Relaxed structures from a DFT study of CoCp(CO)2 adsorbed on Si-terminated CoSi2(111) precovered with 2.0 (Cp) per nm²

They can include metastable forms and reference structures, such as a clean host or a free molecule. Learned potentials proposed many of the starting structures, and made any amorphous part.

A slab (C22Co49H20O2Si96), relaxed in rev-vdW-DF2 with the first 72 atoms held:
189
Lattice="13.1029 0 0 -6.5515 11.3475 0 0 0 32.5" pbc="T T F"
Si 4.368 0 6
Si 10.919 0 6
Si 1.092 1.891 6
Si 7.643 1.891 6
Si -2.184 3.783 6
Si 4.368 3.783 6
Si 1.092 5.674 6
Si 7.643 5.674 6
Si -2.184 7.565 6
Si 4.368 7.565 6
Si -5.46 9.456 6
Si 1.092 9.456 6
Co 2.184 0 6.772
Co 8.735 0 6.772
Co -1.092 1.891 6.772
Co 5.46 1.891 6.772
Co 2.184 3.783 6.772
Co 8.735 3.783 6.772
Co -1.092 5.674 6.772
Co 5.459 5.674 6.772
Co -4.368 7.565 6.772
Co 2.184 7.565 6.772
Co -1.092 9.456 6.772
Co 5.459 9.456 6.772
Si 0 0 7.544
Si 6.551 0 7.544
Si 3.276 1.891 7.544
Si 9.827 1.891 7.544
Si 0 3.783 7.544
Si 6.551 3.783 7.544
Si -3.276 5.674 7.544
Si 3.276 5.674 7.544
Si 0 7.565 7.544
Si 6.551 7.565 7.544
Si -3.276 9.456 7.544
Si 3.276 9.456 7.544
Si 2.184 0 9.088
Si 8.735 0 9.088
Si -1.092 1.891 9.088
Si 5.46 1.891 9.088
Si 2.184 3.783 9.088
Si 8.735 3.783 9.088
Si -1.092 5.674 9.088
Si 5.459 5.674 9.088
Si -4.368 7.565 9.088
Si 2.184 7.565 9.088
Si -1.092 9.456 9.088
Si 5.459 9.456 9.088
Co 0 0 9.861
Co 6.551 0 9.861
Co 3.276 1.891 9.861
Co 9.827 1.891 9.861
Co 0 3.783 9.861
Co 6.551 3.783 9.861
Co -3.276 5.674 9.861
Co 3.276 5.674 9.861
Co 0 7.565 9.861
Co 6.551 7.565 9.861
Co -3.276 9.456 9.861
Co 3.276 9.456 9.861
Si 4.368 0 10.633
Si 10.919 0 10.633
Si 1.092 1.891 10.633
Si 7.643 1.891 10.633
Si -2.184 3.783 10.633
Si 4.368 3.783 10.633
Si 1.092 5.674 10.633
Si 7.643 5.674 10.633
Si -2.184 7.565 10.633
Si 4.368 7.565 10.633
Si -5.46 9.456 10.633
Si 1.092 9.456 10.633
Si 6.549 0.006 12.173
Si 3.281 1.895 12.18
Si 9.815 1.885 12.184
Si 0.012 3.793 12.182
Si 6.564 3.796 12.179
Si -3.27 5.676 12.181
Si 3.269 5.671 12.174
Si -0.025 7.562 12.179
Si 6.549 7.567 12.181
Si -3.276 9.456 12.176
Si 3.271 9.455 12.176
Si -6.531 11.322 12.184
Co 4.364 0.004 12.95
Co 1.093 1.888 12.912
Co -2.175 3.776 12.908
Co 4.373 3.782 12.947
Co 4.359 7.568 12.927
Co 1.091 9.453 12.943
Co 4.381 11.34 12.916
Co 7.635 1.894 12.972
Co 1.089 5.682 12.968
Co 7.664 5.706 12.966
Co -2.222 7.563 13.007
Co 7.658 9.426 12.98
Si 2.187 -0.001 13.698
Si 8.739 -0.001 13.683
Si -1.086 1.89 13.697
Si 5.462 1.894 13.732
Si 2.186 3.783 13.694
Si 8.744 3.787 13.679
Si -1.096 5.669 13.692
Si 5.458 5.675 13.666
Si 2.178 7.565 13.708
Si -1.092 9.461 13.652
Si 5.461 9.451 13.705
Si -4.374 7.575 13.839
Si 10.949 0.025 15.208
Si 1.067 1.89 15.205
Si -2.161 3.765 15.204
Si 4.344 7.542 15.217
Si 4.39 0.03 15.27
Si 7.589 1.889 15.324
Si 4.382 3.749 15.275
Si 1.118 5.725 15.315
Si 7.674 5.7 15.28
Si -5.432 9.446 15.305
Si 1.115 9.434 15.268
Si -2.243 7.589 15.352
Co 5.474 5.642 15.937
Co -1.07 9.465 15.902
Co 2.177 0.009 15.984
Co 8.769 0.004 15.959
Co -1.088 1.897 16.021
Co 2.167 3.775 15.975
Co 8.753 3.786 15.954
Co -1.102 5.679 15.971
Co 5.461 9.462 16.005
Co 5.402 1.884 16.122
Co 2.243 7.605 16.074
Co 8.699 7.579 16.336
Si 3.194 1.899 16.639
Si 9.854 5.606 16.64
Si 6.411 7.537 16.59
Si 3.31 9.509 16.626
Si 0 0.016 16.68
Si 9.832 1.902 16.656
Si -0.005 3.791 16.668
Si 3.315 5.611 16.732
Si -0.032 7.576 16.74
Si 0.056 11.298 16.745
Si 6.601 3.818 16.763
Si -3.202 9.562 16.757
C 5.369 1.844 18.209
C 2.394 7.73 18.151
C -4.555 8.355 18.329
C 3.009 6.371 18.527
C 8.935 6.984 18.547
C 0.905 7.653 18.505
H 7.534 8.733 18.481
C 6.219 0.612 18.565
C 6.209 3.078 18.565
H 4.396 1.838 18.733
H 8.203 6.193 18.729
H 2.895 8.553 18.698
C -3.39 9.222 18.707
H 3.983 6.423 19.038
H 0.524 8.554 19.012
H 5.674 3.863 19.125
H -0.86 11.172 19.126
C 7.424 1.173 19.219
C 7.419 2.527 19.219
C 0.772 6.376 19.246
C -2.851 7.009 19.18
H -3.587 10.175 19.211
C 1.927 5.671 19.252
C -2.407 8.296 19.273
H -2.312 6.116 19.491
H 8.24 0.553 19.597
H 8.229 3.153 19.597
H 2.048 4.67 19.672
H -0.169 6.029 19.671
H -1.449 8.608 19.684
H -0.003 3.985 21.175
H 2.354 2.846 21.869
C 0.161 3.302 22.002
C 1.401 2.698 22.372
C -0.801 2.878 22.958
H 11.26 3.187 22.994
C 1.183 1.836 23.509
C -0.172 1.953 23.875
H 1.938 1.238 24.009
Co 0.739 3.844 23.959
C 2.188 4.724 24.276
O 3.158 5.32 24.488
H -0.66 1.461 24.711
C -0.165 4.796 25.079
O -0.762 5.444 25.83

A slab (C15Co48H15Si96), relaxed in rev-vdW-DF2 with the first 72 atoms held:
174
Lattice="13.1029 0 0 -6.5515 11.3475 0 0 0 32.5" pbc="T T F"
Si 4.368 0 6
Si 10.919 0 6
Si 1.092 1.891 6
Si 7.643 1.891 6
Si -2.184 3.783 6
Si 4.368 3.783 6
Si 1.092 5.674 6
Si 7.643 5.674 6
Si -2.184 7.565 6
Si 4.368 7.565 6
Si -5.46 9.456 6
Si 1.092 9.456 6
Co 2.184 0 6.772
Co 8.735 0 6.772
Co -1.092 1.891 6.772
Co 5.46 1.891 6.772
Co 2.184 3.783 6.772
Co 8.735 3.783 6.772
Co -1.092 5.674 6.772
Co 5.459 5.674 6.772
Co -4.368 7.565 6.772
Co 2.184 7.565 6.772
Co -1.092 9.456 6.772
Co 5.459 9.456 6.772
Si 0 0 7.544
Si 6.551 0 7.544
Si 3.276 1.891 7.544
Si 9.827 1.891 7.544
Si 0 3.783 7.544
Si 6.551 3.783 7.544
Si -3.276 5.674 7.544
Si 3.276 5.674 7.544
Si 0 7.565 7.544
Si 6.551 7.565 7.544
Si -3.276 9.456 7.544
Si 3.276 9.456 7.544
Si 2.184 0 9.088
Si 8.735 0 9.088
Si -1.092 1.891 9.088
Si 5.46 1.891 9.088
Si 2.184 3.783 9.088
Si 8.735 3.783 9.088
Si -1.092 5.674 9.088
Si 5.459 5.674 9.088
Si -4.368 7.565 9.088
Si 2.184 7.565 9.088
Si -1.092 9.456 9.088
Si 5.459 9.456 9.088
Co 0 0 9.861
Co 6.551 0 9.861
Co 3.276 1.891 9.861
Co 9.827 1.891 9.861
Co 0 3.783 9.861
Co 6.551 3.783 9.861
Co -3.276 5.674 9.861
Co 3.276 5.674 9.861
Co 0 7.565 9.861
Co 6.551 7.565 9.861
Co -3.276 9.456 9.861
Co 3.276 9.456 9.861
Si 4.368 0 10.633
Si 10.919 0 10.633
Si 1.092 1.891 10.633
Si 7.643 1.891 10.633
Si -2.184 3.783 10.633
Si 4.368 3.783 10.633
Si 1.092 5.674 10.633
Si 7.643 5.674 10.633
Si -2.184 7.565 10.633
Si 4.368 7.565 10.633
Si -5.46 9.456 10.633
Si 1.092 9.456 10.633
Si 3.286 1.891 12.176
Si 9.821 1.893 12.181
Si 0.022 3.807 12.181
Si 6.564 3.795 12.178
Si -3.276 5.673 12.176
Si 3.273 5.673 12.173
Si -0.028 7.564 12.185
Si 6.524 7.569 12.183
Si -3.282 9.461 12.174
Si 3.278 9.461 12.173
Si -6.53 11.322 12.181
Si 0.01 11.339 12.175
Co 4.372 0 12.948
Co 10.935 0.001 12.908
Co 1.094 1.888 12.906
Co -2.168 3.784 12.907
Co 4.375 3.785 12.942
Co 7.64 1.894 12.964
Co 1.104 5.708 12.987
Co 7.659 5.707 12.957
Co -2.23 7.563 12.98
Co 4.328 7.574 12.961
Co 1.112 9.428 12.96
Co 7.651 9.426 12.975
Si -1.089 9.455 13.648
Si 8.745 0.003 13.668
Si -1.084 1.894 13.685
Si 5.467 1.893 13.723
Si 2.188 3.78 13.671
Si 8.745 3.79 13.672
Si -1.098 5.677 13.686
Si 5.456 5.679 13.665
Si 5.456 9.454 13.703
Si -4.363 11.345 13.692
Si 2.182 7.561 13.81
Si 8.722 7.576 13.823
Si 10.947 0.03 15.196
Si 1.063 1.874 15.195
Si -2.162 3.767 15.199
Si 4.394 0.028 15.266
Si 7.583 1.904 15.314
Si 4.391 3.739 15.26
Si 1.125 5.691 15.318
Si 7.668 5.705 15.271
Si 4.307 7.549 15.268
Si -2.256 7.595 15.303
Si -5.429 9.44 15.301
Si 1.14 9.431 15.274
Co 8.751 0.017 15.939
Co 2.163 3.756 15.943
Co 8.754 3.795 15.947
Co 5.467 5.649 15.93
Co -1.055 9.462 15.903
Co 2.18 0 15.978
Co -1.091 1.896 16.009
Co -1.098 5.691 15.97
Co 5.463 9.46 15.991
Co 5.405 1.885 16.116
Co 2.212 7.566 16.327
Co 8.715 7.582 16.337
Si 3.196 1.887 16.625
Si 9.826 1.905 16.643
Si -0.012 3.783 16.645
Si 9.853 5.609 16.625
Si 6.424 7.538 16.581
Si -0.054 7.585 16.599
Si 3.331 9.587 16.612
Si -0.003 0.012 16.671
Si 3.346 5.545 16.738
Si 0.05 11.302 16.742
Si 6.601 3.826 16.757
Si -3.187 9.566 16.75
C 5.381 1.849 18.203
C 2.904 7.298 18.315
C -4.515 8.354 18.329
C 8.976 6.982 18.544
C 1.495 7.564 18.518
H 3.686 8.03 18.534
H 7.576 8.732 18.493
C 6.235 0.622 18.562
C 6.219 3.086 18.556
H 4.409 1.841 18.727
C 3.149 5.858 18.671
H 8.245 6.192 18.736
C -3.343 9.221 18.692
H 1.14 8.572 18.755
H 5.683 3.864 19.124
C 0.92 6.356 19.113
H -0.841 11.181 19.127
C 7.441 1.187 19.212
C 7.432 2.54 19.209
C 1.867 5.38 19.198
H 4.076 5.598 19.195
C -2.802 7.006 19.158
C -2.349 8.291 19.235
H -3.534 10.168 19.21
H -0.127 6.244 19.382
H 1.696 4.359 19.538
H -2.259 6.111 19.458
H 8.26 0.569 19.587
H 8.242 3.169 19.582
H -1.37 8.599 19.606
